r2SCAN gives 3R-ScCuO2 (biaxially strained by +1.5% in the (11-20) plane) (remark: doubtful) a harmonic mean of the directional hole effective masses of 1.025 m₀.

PBEsol predicts that ordered Na0.8K0.2I [R-3m, no. 166] (using the Na4AgI5 cell parameters) has a harmonic mean of the directional hole effective masses of 0.918 m₀.